| crystal | symmetry | case | functional | remark | result |
|---|---|---|---|---|---|
| hexagonal titanium silicocarbide (Ti$_3$SiC$_2$) | P6$_3$/mmc, no. 194 | Ga on the C site | RPBE on r²SCAN geometries | not checked against measurements | Ga impurity formation energy, referenced to bulk Ga and diamond 4.44 eV |
| amorphous Ga-Zn oxide (Ga:Zn = 2:1) | - | Ga atom (neighbours O at 1.81, 1.82 and 1.86 Å; H at 1.67 Å; nearest metal Ga at 3.12 Å; 1.67 Å from the defect) at an O vacancy holding two H (charge 0; as two H on metals; the missing O was bonded to 3 Ga; nearest metals Ga at 1.8 Å, Ga at 2.1 Å, Ga at 2.2 Å, Zn at 3.4 Å and Ga at 3.5 Å) | DFT-r2SCAN | such values missed their lab check; a learned potential made the glass | gallium-71 quadrupolar coupling C_Q 20.6 MHz; EFG tensor asymmetry 0.34 |
| Si-O bond cleavage in SiH$_2$(GeH$_3$)-OH by OH⁻(aq), with SiH$_2$(GeH$_3$)-OH as a model cluster for SiGe | - | 3 additional explicit water molecules, 1 M etchant, associative mechanism | ωB97M-V/SMD//B3LYP-D4 | this method missed its lab check | Gibbs free energy of the reactant complex relative to the separated reactants at 25 °C -12.5 kJ mol⁻¹; relative Gibbs energy of TS1 (Si-O formation, 25 °C, separated reactants taken as zero) 43.2 kJ mol⁻¹; ΔG(separated reactants → intermediate adduct) at 25 °C 3.0 kJ mol⁻¹; free-energy change from the separated reactants to the second transition state (Si–O bond scission accompanied by hydrogen transfer) at 25 °C 38.0 kJ mol⁻¹; ΔG(separated reactants → product complex) at 25 °C -13.3 kJ mol⁻¹ |
| Ti2N | P42/mnm | Cr migration by the vacancy mechanism, on Ti's site, paired with a vacancy of Ti | PBEsol on r²SCAN geometries | not checked against measurements | vacancy–solute binding energy, positive for attraction 0.26 eV |
| Si(111), with one H on each top Si atom | - | etch step (*Si)3SiH + NF2(g) → (*Si)3Si• + NHF2(g) (NF2• taking H), 1.15 nm² cell | r²SCAN+rVV10 | its k-points omit Γ, so the gap may be too wide | slab valence band maximum (VBM) including surface states, relative to vacuum, before reaction -5.05 eV; vacuum-referenced lowest unoccupied eigenvalue of the slab prior to the step -3.62 eV; slab HOMO energy vs. vacuum after reaction, with any gas-phase product removed -5.06 eV |
| hydroxylated monoclinic ZrO2(-111), with 4.5 bridging OH per nm² | - | O atom (bonded to C and Si, and to Zr of the surface) of intact adsorbed SiMe3(OMe), coverage 0.75 per nm² | HSE06 ΔSCF on r²SCAN+rVV10 geometries | its lab check passed, but had no case like this; a bond of the surface opens | E$_B$(O 1s) (adsorbate-free surface E$_{vac}$ = 0, calibrated to one experimental line) 537.50 eV; XPS chemical shift of O 1s from the substrate component 2.87 eV |
| cubic aluminium (Al) | Fm$\bar{3}$m, no. 225 | Ag at a substitutional site | DFT-r2SCAN | - | μ(Ag) 0 μ_B; defect relaxation volume 1.5 Å³; minimum Ag-Al distance 2.84 Å |
| combined HF and H$_3$O⁺ cleavage of the Si-O bond of Si(OH)$_3$-OSi(CH$_3$)$_3$, a cluster model of a silylated oxide or low-k film, in water | - | 3 additional explicit water molecules, 1 M preassociated etchant, associative pathway | ωB97M-V/SMD//B3LYP-D4 | this method missed its lab check | Gibbs energy of activation at 25 °C taken as the largest increase from the reactants or any preceding minimum 65.0 kJ mol⁻¹; per-bond log10 TST rate (rate in s⁻¹) for 1 M preassociated etchant at T = 25 °C 1.4 |
| clean (0001) surface of hexagonal La$_2$O$_3$ | - | surface O atom (bonded to 4 La; 0.9 Å below the adsorbate-free surface's top heavy atom) beside reacted SiCl4 (split into Cl3Si (on La and O) and Cl (on La)), 0.83 nm⁻² coverage | PBEsol ΔSCF on r²SCAN+rVV10 geometries | its lab check passed, but had no case like this; other products may be lower; a little less sure, as it converged slowly | E$_B$(O 1s) (adsorbate-free surface E$_{vac}$ = 0, calibrated to one experimental line) 533.21 eV |
| amorphous In-Zn oxide (In:Zn = 1:2) | - | O atom (bonded to 1 In and 3 Zn at 1.91 to 2.08 Å), defect-free, quenched sample 7 | HSE06 on r²SCAN geometries | such values missed their lab check; a learned potential made the glass | ¹⁷O NMR quadrupolar coupling parameter C_Q -1.22 MHz |
| amorphous SiO2 with 4.1 OH per nm² | - | reaction O-SiMe2(NMe2)* + H2O → O-SiMe2(OH)* + HNMe2 (co-reactant's ligand exchange; following O-H* + SiMe2(NMe2)2 → O-SiMe2(NMe2)* + HNMe2; the grafted Si is bonded to one O of the surface), 1.45 nm² cell | HSE06-D3(BJ)//r²SCAN+rVV10 | r2SCAN+rVV10 missed its lab check on barriers; a higher saddle may lie on the way; one patch of a glass that a learned potential made; the saddle covers only a later part of the step | energy barrier from a local minimum to a saddle point, largest along the path 0.81 eV; transition state energy with respect to the isolated reactants 0.24 eV |
| bilayer of SnSSe (S-Sn-Se from the bottom) on GaSe midway between AbbA BaC and AbbA CbA stacking | - | stacking sequence read from the bottom up, capital letters denote anions, lattice-matched by strain | optB86b-vdW | not checked against measurements; sensitive to the choice of valence shells | E − E(AbbA BaC) 13.71 meV per unit cell; distance from the top atomic plane of the lower layer to the bottom atomic plane of the upper layer 3.164 Å |